We ran RPBE on rev-vdW-DF2 geometries on one Ta atom on free-standing pristine monolayer 1H-NbS2 (remark: not checked against measurements) and found that its barrier to pass through the sheet from where it lands is 2.00 eV.

We ran RPBE-D3(0) on r²SCAN+rVV10 geometries on one Br atom on free-standing monolayer h-BN with a divacancy (remark: r2SCAN+rVV10 missed the one such barrier measured; bonds of the sheet break open; only between two bound sites, not for getting free; leaving the opening costs more; partly strain, at r2SCAN+rVV10's lattice constant) and found that its barrier to pass through the sheet from where it lands is 0.91 eV.

When single bismuth adatom on an unsupported perfect monolayer of h-BN is calculated with r²SCAN+rVV10 (remark: not checked against measurements; assumes that the spin changes freely), the barrier to pass through the sheet from where it lands is 11.16 eV.

When one Mo atom on free-standing graphene with a Stone-Wales defect is calculated with rev-vdW-DF2 on r²SCAN+rVV10 geometries (remark: not checked against measurements; assumes that the spin changes freely), the barrier to pass through the sheet from where it lands is 2.73 eV.

When Pt adatom on a free-standing 1H-WSe2 monolayer with a V_Se2 column vacancy (top and bottom Se of the same column missing) is calculated with rev-vdW-DF2 on r²SCAN+rVV10 geometries (remark: not checked against measurements; the saddle is unconfirmed; assumes that the spin changes freely; leaving the opening costs more), the barrier to pass through the sheet from where it lands is 2.10 eV.

We ran r²SCAN+rVV10 on one Al atom on free-standing pristine monolayer 1H-MoS2, at 2% biaxial tension (remark: not checked against measurements) and found that its barrier to pass through the sheet from where it lands is 2.74 eV.

We ran r²SCAN+rVV10 on one Ni atom on free-standing monolayer h-BN with a single B vacancy (remark: not checked against measurements; leaving the opening costs more) and found that its barrier to pass through the sheet from where it lands is 0.83 eV.

We ran r²SCAN+rVV10 on one Co adatom on free-standing graphene with an isolated C vacancy at a biaxial tensile strain of 6% (remark: not checked against measurements; leaving the opening costs more) and found that its barrier to pass through the sheet from where it lands is 1.21 eV.

When single Ir atom on unsupported graphene with a six-carbon hole (one ring) functionalized with F, one per rim atom on all 6 rim atoms is calculated with r²SCAN+rVV10 (remark: not checked against measurements; a trap on the path costs more to leave; the highest hop lies on one face, not in the crossing), the barrier to pass through the sheet from where it lands is 1.58 eV.

We ran r²SCAN+rVV10 on free-standing h-BN monolayer with one B vacancy, the 3 atoms bordering it swapped for O, plus one Zn adatom (remark: not checked against measurements) and found that its barrier to pass through the sheet from where it lands is 5.09 eV.

When one Cu adatom on free-standing graphene with an isolated C vacancy at a biaxial tensile strain of 2% is calculated with rev-vdW-DF2 on r²SCAN+rVV10 geometries (remark: not checked against measurements; assumes that the spin changes freely; leaving the opening costs more), the barrier to pass through the sheet from where it lands is 1.07 eV.

When lone Fe atom on a substrate-free pristine 1H-MoTe2 single layer is calculated with rev-vdW-DF2 on r²SCAN+rVV10 geometries (remark: not checked against measurements; a trap on the path costs more to leave; assumes that the spin changes freely), the barrier to pass through the sheet from where it lands is 0.81 eV.

We ran RPBE on r²SCAN+rVV10 geometries on one Cu atom on free-standing monolayer 1H-MoS2 with one Mo vacancy (remark: not checked against measurements; the saddle is unconfirmed; leaving the opening costs more) and found that its barrier to pass through the sheet from where it lands is 0.03 eV.

We ran r²SCAN+rVV10 on Hf single atom on a free-standing 1H-WS2 monolayer with a single O-for-S substitution in the top S layer (remark: not checked against measurements) and found that its barrier to pass through the sheet from where it lands (from above) is 3.55 eV and its barrier to pass through the sheet from where it lands (from below) is 2.07 eV.

When isolated Ni atom on substrate-free 1T-TiS2 single layer with a cross-layer S vacancy pair on nearest-neighbour top and bottom sites is calculated with HSE06+rVV10 on r²SCAN+rVV10 geometries (remark: not checked against measurements; the empty opening is metastable; a trap on the path costs more to leave), the barrier to pass through the sheet from where it lands is 0.70 eV.

When one Sb atom on free-standing monolayer h-BN with a four-atom hole (one N and its three neighbours) is calculated with rev-vdW-DF2 on r²SCAN+rVV10 geometries (remark: not checked against measurements; the top is a crossing of two electronic states; assumes that the spin changes freely; leaving the opening costs more), the barrier to pass through the sheet from where it lands is 0.11 eV.

We ran r²SCAN+rVV10 on one Pb atom on free-standing monolayer 1H-WSe2 with one W vacancy (remark: not checked against measurements; a trap on the path costs more to leave; from below, a trap on the path costs more to leave; assumes that the spin changes freely; leaving the opening costs more) and found that its barrier to pass through the sheet from where it lands (from above) is 1.31 eV and its barrier to pass through the sheet from where it lands (from below) is 1.31 eV.

We ran RPBE on rev-vdW-DF2 geometries on one Cr atom on free-standing monolayer 1H-TaS2 with one S vacancy in the upper face (remark: not checked against measurements; a trap on the path costs more to leave; assumes that the spin changes freely) and found that its barrier to pass through the sheet from where it lands (from above) is 2.00 eV and its barrier to pass through the sheet from where it lands (from below) is 2.24 eV.

We ran RPBE on r²SCAN+rVV10 geometries on a lone Bi atom on a free-standing graphene membrane with a divacancy, 4 of its perimeter carbon atoms being replaced by N (remark: not checked against measurements) and found that its barrier to pass through the sheet from where it lands is 3.59 eV.

When one Cl atom on free-standing graphene with a single C vacancy is calculated with HSE06-D3(BJ) on r²SCAN+rVV10 geometries (remark: r2SCAN+rVV10 missed the one such barrier measured; the atom probably desorbs more easily than it passes; partly strain, at r2SCAN+rVV10's lattice constant), the barrier to pass through the sheet from where it lands is 3.92 eV.

We ran HSE06+rVV10 on r²SCAN+rVV10 geometries on one Re atom on free-standing graphene with a four-atom vacancy (one C plus its three nearest neighbours removed) whose 6 rim atoms each carry one H (remark: not checked against measurements; a trap on the path costs more to leave; assumes that the spin changes freely; leaving the opening costs more) and found that its barrier to pass through the sheet from where it lands is 0.73 eV.

We ran RPBE on r²SCAN+rVV10 geometries on one Ga atom on defect-free freestanding single-layer 1T-HfS2 (remark: not checked against measurements; may not be converged) and found that its barrier to pass through the sheet from where it lands is 4.30 eV.

When one titanium atom on a suspended hexagonal BN single layer with one boron monovacancy is calculated with rev-vdW-DF2 on r²SCAN+rVV10 geometries (remark: not checked against measurements; leaving the opening costs more), the barrier to pass through the sheet from where it lands is 1.23 eV.

We ran RPBE on r²SCAN+rVV10 geometries on one Ag atom on free-standing graphene with a four-atom vacancy (one C plus its three nearest neighbours removed) whose 6 rim atoms each carry one H (remark: not checked against measurements) and found that its barrier to pass through the sheet from where it lands is 1.00 eV.

We ran r²SCAN+rVV10 on one Ti atom on free-standing monolayer 1T-PtSe2 with one Pt vacancy (remark: not checked against measurements; may not be converged; the atom pulls one of the sheet's from its place; from below, a trap on the path costs more to leave) and found that its barrier to pass through the sheet from where it lands (from above) is 5.37 eV and its barrier to pass through the sheet from where it lands (from below) is 0.33 eV.

When one lithium atom on a suspended hexagonal BN single layer with one boron monovacancy is calculated with rev-vdW-DF2 on r²SCAN+rVV10 geometries (remark: not checked against measurements; leaving the opening costs more), the barrier to pass through the sheet from where it lands is 1.51 eV.

We ran r²SCAN+rVV10 on isolated Cu atom on defective free-standing ML 1T-HfS2 (one V_S, upper S sublayer) (remark: not checked against measurements) and found that its barrier to pass through the sheet from where it lands (from above) is 1.53 eV and its barrier to pass through the sheet from where it lands (from below) is 0.52 eV.

When Li adatom on free-standing 1H-MoS2 monolayer with a MoS_3 vacancy cut from the upper face, one Mo removed with three of its S neighbours is calculated with r²SCAN+rVV10 (remark: not checked against measurements; leaving the opening costs more), the barrier to pass through the sheet from where it lands (from above) is 0.27 eV and the barrier to pass through the sheet from where it lands (from below) is 0.30 eV.

We ran rev-vdW-DF2 on r²SCAN+rVV10 geometries on one K atom on free-standing monolayer h-BN with a single N vacancy (remark: not checked against measurements) and found that its barrier to pass through the sheet from where it lands (from above) is 7.53 eV and its barrier to pass through the sheet from where it lands (from below) is 7.53 eV.

When one lead atom on a free-standing graphene sheet with a four-atom vacancy (a carbon atom and its three bonded neighbours removed) is calculated with r²SCAN+rVV10 (remark: not checked against measurements), the barrier to pass through the sheet from where it lands is 2.06 eV.

When isolated Li atom on defective free-standing ML 1T-PtS2 (one V_S, upper S sublayer) is calculated with r²SCAN+rVV10 (remark: not checked against measurements), the barrier to pass through the sheet from where it lands (from above) is 1.87 eV and the barrier to pass through the sheet from where it lands (from below) is 1.94 eV.

When isolated Sn atom on substrate-free 1T-ZrS2 single layer with a cross-layer S vacancy pair on nearest-neighbour top and bottom sites is calculated with rev-vdW-DF2 on r²SCAN+rVV10 geometries (remark: not checked against measurements; may not be converged; the empty opening is metastable; assumes that the spin changes freely), the barrier to pass through the sheet from where it lands is 0.65 eV.